Computed values

HSE gives CaHfSb₂ (calcium hafnium antimonide) (R3m, #160) (keeping the CaTiSb₂ lattice) (remark: without LO-TO splitting) a highest zone-center phonon frequency of 220 cm-1.

r²SCAN gives CdHg₃ZnTe₅ (cadmium mercury zinc telluride) (Imm2, #44) (at 2 gigapascals) (remark: without LO-TO splitting) a highest zone-center phonon frequency of 179 cm-1.

PET-OMat-S (machine-learned potential) gives CaLaNO (R3m, #160) (remark: without LO-TO splitting) a highest zone-center phonon frequency of 461 cm-1.

MACE-MPA-0 (machine-learned potential) gives ordered InP₀.₂Sb₀.₈ (R3m, #160) (remark: without LO-TO splitting) a highest zone-center phonon frequency of 277 cm-1.